First-principles data

Calculations on a neutral Sb atom on Ge's site in clean Ge(001) 2×1 (A = 1.28 nm² per surface cell) with RPBE//r²SCAN+rVV10 (remark: r2SCAN+rVV10 missed its lab check) yield a segregation energy from the ninth atomic layer to the top atomic layer (negative if favourable) of -1.01 eV, a segregation energy from the ninth atomic layer to the second atomic layer (negative if favourable) of -0.52 eV, a segregation energy from the ninth atomic layer to the third atomic layer (between the dimer rows) (negative if favourable) of -0.33 eV, a segregation energy from the ninth atomic layer to the third atomic layer (under a dimer row) (negative if favourable) of -0.34 eV, a segregation energy from the ninth atomic layer to the fourth atomic layer (between the dimer rows) (negative if favourable) of -0.29 eV and a segregation energy from the ninth atomic layer to the fourth atomic layer (under a dimer row) (negative if favourable) of -0.27 eV.
With scalar-relativistic ωB97M-V, we obtain for a pair of neutral Ne and Zn atoms in vacuum (pair energy minus the sum of the isolated-atom energies, lowest state found) (remark: not checked against measurements) an interaction energy (0.15 Å apart) of 10106.8 eV, an interaction energy (0.2 Å apart) of 5765.6 eV, an interaction energy (0.25 Å apart) of 3662.4 eV, an interaction energy (0.3 Å apart) of 2440.7 eV, an interaction energy (0.35 Å apart) of 1640.8 eV and an interaction energy (0.4 Å apart) of 1134.1 eV.
Calculations on the reaction SiCH3* → CH3* + Si* on Si-terminated ZrSi2(021) (axes c < a < b) with harmonic transition-state theory on r²SCAN+rVV10//rev-vdW-DF2 (remark: the same calculation in rev-vdW-DF2 missed its lab check on barriers) yield a log10 of the forward rate constant in s⁻¹ (200 °C) of -7.1, a log10 of the forward rate constant in s⁻¹ (300 °C) of -3.7, a log10 of the forward rate constant in s⁻¹ (400 °C) of -1.3 and a log10 of the backward rate constant in s⁻¹ (300 °C, per site at unit coverages) of -5.5.
Calculations on the initial uptake of bis(acetylacetonato)dicarbonylruthenium after the inhibitor aniline (100 Pa; a full layer wherever it stays) on clean Ru(0001) vs. amorphous SiO₂ with 4.1 OH/nm² (precursor gas at 10 Pa) with transition-state theory on optB88-vdW//r²SCAN+rVV10 (no better than guessing on published processes) (remark: r2SCAN+rVV10 missed its lab check on sticking probabilities; first steps on ideal surfaces, not a film's selectivity; one patch of a glass that a learned potential made; the slab has a lower form; this approach missed its lab check on selectivity; uptake on Ru(0001) may be too high; uptake on SiO2 is rough) yield a log10 of the uptake rate on Ru(0001) over that on SiO2 (250 °C) of 9.8.